At the HSE06 with spin–orbit coupling level, electrons in the conduction band of orthorhombic Mg4SSe3 (Pmn21) shows a Seebeck coefficient S at T = 900 K and doping concentration 1e+18 cm⁻³ of -445 μV/K, a Seebeck coefficient S at T = 900 K and doping concentration 1e+19 cm⁻³ of -252 μV/K and a Seebeck coefficient S at T = 900 K and doping concentration 1e+20 cm⁻³ of -94 μV/K. According to HSE06 with spin–orbit coupling, free holes in tetragonal Cl6Cs2HgPd (I4/mmm) has a Seebeck coefficient S at T = 900 K and doping concentration 1e+18 cm⁻³ of 711 μV/K, a Seebeck coefficient S at T = 900 K and doping concentration 1e+19 cm⁻³ of 512 μV/K, a Seebeck coefficient S at T = 900 K and doping concentration 1e+20 cm⁻³ of 314 μV/K and a Seebeck coefficient S at T = 900 K and doping concentration 1e+21 cm⁻³ of 122 μV/K. At the r2SCAN with spin–orbit coupling level, electrons in Li2Nb4O11 (C2/c) shows a Seebeck coefficient S at T = 900 K and doping concentration 1e+18 cm⁻³ of -748 μV/K, a Seebeck coefficient S at T = 900 K and doping concentration 1e+19 cm⁻³ of -550 μV/K, a Seebeck coefficient S at T = 900 K and doping concentration 1e+20 cm⁻³ of -352 μV/K and a Seebeck coefficient S at T = 900 K and doping concentration 1e+21 cm⁻³ of -157 μV/K. At the HSE06 with spin–orbit coupling level, electrons in the conduction band of cubic perovskite AlLaO3 shows a Seebeck coefficient S at T = 900 K and doping concentration 1e+18 cm⁻³ of -598 μV/K, a Seebeck coefficient S at T = 900 K and doping concentration 1e+19 cm⁻³ of -401 μV/K, a Seebeck coefficient S at T = 900 K and doping concentration 1e+20 cm⁻³ of -211 μV/K and a Seebeck coefficient S at T = 900 K and doping concentration 1e+21 cm⁻³ of -69 μV/K. At the HSE06 with spin–orbit coupling level, free holes in orthorhombic SSi (Cmc21) shows a Seebeck coefficient S at T = 900 K and doping concentration 1e+18 cm⁻³ of 394 μV/K, a Seebeck coefficient S at T = 900 K and doping concentration 1e+19 cm⁻³ of 397 μV/K, a Seebeck coefficient S at T = 900 K and doping concentration 1e+20 cm⁻³ of 210 μV/K and a Seebeck coefficient S at T = 900 K and doping concentration 1e+21 cm⁻³ of 69 μV/K. According to HSE06 with spin–orbit coupling, free holes in orthorhombic ISbSe (Pnma) has a Seebeck coefficient S at T = 900 K and doping concentration 1e+18 cm⁻³ of 786 μV/K, a Seebeck coefficient S at T = 900 K and doping concentration 1e+19 cm⁻³ of 588 μV/K, a Seebeck coefficient S at T = 900 K and doping concentration 1e+20 cm⁻³ of 390 μV/K and a Seebeck coefficient S at T = 900 K and doping concentration 1e+21 cm⁻³ of 194 μV/K. At the HSE06 with spin–orbit coupling level, electrons in the conduction band of alpha-NaFeO2-type HfN2Sr shows a Seebeck coefficient S at T = 900 K and doping concentration 1e+18 cm⁻³ of -603 μV/K, a Seebeck coefficient S at T = 900 K and doping concentration 1e+19 cm⁻³ of -408 μV/K, a Seebeck coefficient S at T = 900 K and doping concentration 1e+20 cm⁻³ of -218 μV/K and a Seebeck coefficient S at T = 900 K and doping concentration 1e+21 cm⁻³ of -73 μV/K. According to HSE06 with spin–orbit coupling, electrons in the conduction band of monoclinic Mg2P3Sr2 (C2/m) has a Seebeck coefficient S at T = 900 K and doping concentration 1e+18 cm⁻³ of -603 μV/K, a Seebeck coefficient S at T = 900 K and doping concentration 1e+19 cm⁻³ of -430 μV/K, a Seebeck coefficient S at T = 900 K and doping concentration 1e+20 cm⁻³ of -234 μV/K and a Seebeck coefficient S at T = 900 K and doping concentration 1e+21 cm⁻³ of -60 μV/K.